SrCd₃Al₂ (space group #191) was studied in GGA-PBEsol, where its heat of formation equals -0.13 eV per atom.
Within rev-vdW-DF2, C3S8 (space group P-1) (at 3 GPa) is found to have a calculated energy gap of 1.05 eV.
Within r2SCAN+SOC, Pt₈Zr (space group #139) is found to have a volume per atom of 15.7 Å³ per atom.
beta-gallium nitride was studied in GGA-PBEsol, where its incompressibility equals 188 GPa. In the lab, GaN (hexagonal, P63mc) shows a bulk modulus of 188 GPa.
Within r²SCAN, Hf2Pt3Ni3 (space group Pmmm) is found to have a density of electronic states g(E) within roughly 0.2 eV on either side of the Fermi level of 0.184 states/eV per atom.
indium oxide (In₂O₃) (space group #12) (2 GPa) was studied in AM05, where its calculated direct gap Eg,dir equals 0.732 eV. When In2O3 (cubic, Ia-3) at ambient pressure is measured, the band gap is 2.8 eV.
Ba₂CoCuN₂ (space group #47) was studied in HSE, where its max. atomic spin moment ms equals 1.760 Bohr magnetons.
Within r2SCAN0, BeAg₂HfS₄ (space group #121) is found to have a calculated energy gap of 3.87 eV.
Within MGGAC, C14H8S2 (space group P21/c) is found to have an electron band mass of 2.02 m₀.
Within r²SCAN, CaFeC (space group #129) is found to have a volume per atom of 16.1 Å³ per atom.
Pt5CuP (space group P4/mmm) (+2.4% uniaxial strain along [100]) was studied in LDA, where its density of electronic states g(E) within roughly 0.2 eV on either side of the Fermi level equals 0.774 states/eV per atom, its energy relative to the unstrained structure equals 4.034 meV atom⁻¹ and its applied uniaxial stress (σ > 0 for tension) equals 3.925 GPa.
RbYbSe2 (space group R-3m) (+0.5% biaxial strain in the (0001) plane) was studied in CAM-B3LYP (remark: 4f levels left out), where its calculated direct gap Eg,dir equals 6.328 eV.
Within PET-OMat-S (machine-learned potential), In₃Ag₂Co₂Sb₃ (space group #156) (uniaxial strain ∥ [1-100]: -1.2%) is found to have an energy relative to the unstrained structure of 0.632 meV atom⁻¹ and an applied uniaxial stress (σ > 0 for tension) of -0.716 GPa.
CaC4O4 (space group I41/amd) was studied in LAK (remark: doubtful: it includes the strain energy of another functional's geometry), where its heat of formation equals -1.32 eV per atom.
Ba₂SrCaSe₃S (space group #12) (C2/m configuration, 50% heteroatomic pairs) was studied in N12, where its electron band mass equals 0.42 m₀.
ScCoTiSi2 (space group C2/m) (+1% biaxial strain in the (100) plane) was studied in GGA-PBEsol, where its volume per atom equals 14.7 Å³ per atom.